DFT results

Formula & Symmetry & System & Theory & Remark & Result \\
\hline
ordered Cd$_{0.4}$Hg$_{0.2}$Mg$_{0.4}$S$_{0.8}$Se$_{0.2}$ & Imm2 & - & r2SCAN & doubtful: the cell and its end members may not have kept one structure & mixing enthalpy with respect to Imm2 Cd$_{3}$Mg$_{2}$S$_{4}$Se and Imm2 Hg$_{3}$Mg$_{2}$S$_{4}$Se 0.747 meV atom⁻¹ \\
TaPd6Cu5 & - & (010) film, about 12 Å thick ({110} on the underlying tetragonal axes), with Au for the outermost Cu & OFR2 & - & E$_{vac}$ − E$_{F}$ 4.9 eV \\
NaCd$_{2}$GaO$_{4}$ & I$\bar{4}$2m & neutral point defect V$_\text{Na}$, cell size N$_{atoms}$ = 40 & LDA & doubtful: the moment doesn't fit the electron count, so bands are partly filled on this k-mesh & total magnetization of the cell 0.890 μ_B; highest spin magnetic moment among all atomic sites 0.103 μ_B \\
Ge5Si & P21/m & (010) surface, 6.0 Å film, hydrogen-capped & HISS & - & CBM depth below vacuum 2.8 eV \\
KNa$_{2}$Cu$_{3}$P$_{2}$ & R$\bar{3}$m & point defect Zn$_\text{Cu}$, substituted fraction x = 1/12 & HSE06 & - & substitution energy E$_{sub}$ 0.8 eV \\
oP10-iron tetraboride & - & (010) face, d$_{slab}$ = 7.9 Å & r2SCAN & - & density of states N(E) averaged over approximately E$_{F}$ ± 0.2 eV 0.298 states/eV per atom; spin polarisation of the electronic states near the Fermi level -33.41 %; highest spin magnetic moment among all atomic sites 1.085 μ_B \\
TiV$_{2}$Ag$_{4}$ & I4mm & - & PBEsol+DMFT & - & maximum dynamically screened moment of a d shell in the paramagnetic state 3.075 μ_B; largest equal-time local magnetic moment of any d shell 3.330 μ_B \\
ordered Cs$_{0.6}$Rb$_{0.4}$I & C2/m & (100) face, d$_{slab}$ = 15.3 Å & PBEsol & - & γ$_{surf}$ 0.2 J m⁻² \\
Pb$_{3}$Zn$_{2}$S$_{5}$ & C2/m & (010) face, d$_{slab}$ = 8.2 Å & vdW-DF2 & - & CBM depth below vacuum 3.9 eV \\
Ba2Mg3AlGe4 & P-4m2 & neutral Ba vacancy, 30-atom cell, from the pure elements & MACE-MPA-0 (machine-learned potential) & - & E$_{f}$ 2.3 eV \\
LaRu$_{2}$AlO$_{6}$ & Pmn2$_{1}$ & - & r2SCAN & - & mean atomic volume 11 Å3/atom \\
SrCu$_{2}$O$_{3}$ & Cmmm & point defect Ag$_\text{Cu}$, substituted fraction x = 1/12 & vdW-DF2 & - & density of states N(E) averaged over approximately E$_{F}$ ± 0.4 eV 0.307 states/eV per atom \\